Calculated properties

Crystal  Space group  Theory  Atomic volume [Å³/atom]
Ag14Co17Mn4O42  P3  r2SCAN+U+rVV10  10.7